r²SCAN+rVV10 gives the reaction Hf(MeCp)2Me2 → C14H19Hf* + H* (by C-H scission; Hf(MeCp)2Me2 = dimethylbis(methylcyclopentadienyl)hafnium) at a full inhibitor layer of aniline (bound by aniline → C6H6N* + ½ H2; 2.7 per nm²) on clean W(110) surface (1.48 nm² cell) a Bader charge of the reacting W atom at the transition state of 0.13 e, a Bader charge of the reacting C atom at the transition state of -0.16 e and a Bader charge of the reacting H atom at the transition state of -0.23 e.